Simulation summary

Formula  Symmetry  Functional  Result
Pd2AgGa8  C2/m  r²SCAN  maximum ρλ over the transport axes 20.8 ×10⁻¹⁶ Ω m²
Y2RuPt3Al4  P-4m2  r²SCAN  maximum ρλ over the transport axes 24.3 ×10⁻¹⁶ Ω m²
Ti4SbN2S  No. 187  r²SCAN  maximum ρλ over the transport axes 19.2 ×10⁻¹⁶ Ω m²
Pt5AuSi  No. 123  r²SCAN  maximum ρλ over the transport axes 10.1 ×10⁻¹⁶ Ω m²
Ca2GaN  No. 63  r²SCAN  maximum ρλ over the transport axes 119 ×10⁻¹⁶ Ω m²
BaSn4  Cmcm  r²SCAN  maximum ρλ over the transport axes 19.5 ×10⁻¹⁶ Ω m²
Ce2Pt2Pb  P4/mbm  r²SCAN  maximum ρλ over the transport axes 24.2 ×10⁻¹⁶ Ω m²
SrPd2Ag2Al  No. 65  r²SCAN  maximum ρλ over the transport axes 19.3 ×10⁻¹⁶ Ω m²
Sc5Mg2  No. 139  r²SCAN  maximum ρλ over the transport axes 205 ×10⁻¹⁶ Ω m²; transport spin polarization P_t -9 %
Zr3C2P  No. 194  r²SCAN  maximum ρλ over the transport axes 97.5 ×10⁻¹⁶ Ω m²
ThMn12-type YFe12  -  r²SCAN  maximum ρλ over the transport axes 18.1 ×10⁻¹⁶ Ω m²; transport spin polarization P_t 66 %
NiPt5  No. 12  r²SCAN  maximum ρλ over the transport axes 8.37 ×10⁻¹⁶ Ω m²; transport spin polarization P_t 0.0 %